Computed values

1. hexagonal Ta2Co12P7 in P-6: r2SCAN with spin–orbit coupling magnetocrystalline anisotropy coefficient -0.019 MJ/m³, magneto-crystalline anisotropy energy E_MCA -0.0023 meV per magnetic atom
2. orthorhombic Mn2CoSi in Pmmm: r2SCAN with spin–orbit coupling magnetocrystalline anisotropy coefficient 0.31 MJ/m³, magneto-crystalline anisotropy energy E_MCA 0.031 meV per magnetic atom, μ₀H_a 1.5 T, dimensionless magnetic hardness (κ) 1.18, theoretical maximum energy product 56 kJ/m³